According to RPBE on r2SCAN+rVV10 geometries, a RuAl(110)/Pca2_1-Hf0.5Zr0.5O2(001)/RuAl(110) heterostructure under short-circuit boundary conditions (8 cation planes thick, ordered alloy, CsCl-type RuAl strained to the film, abrupt single-domain model, polarization referenced to cubic fluorite, 1/2 N added per outermost cation at the top interface, P pointing away from the top interface) (remark: the same calculation in HSE06 missed its lab check) has an electron barrier (interface that the polarization points away from) of 1.56 eV, an electron barrier (interface that the polarization points toward) of 1.51 eV, a hole barrier (interface that the polarization points away from) of 2.61 eV and a hole barrier (interface that the polarization points toward) of 2.65 eV.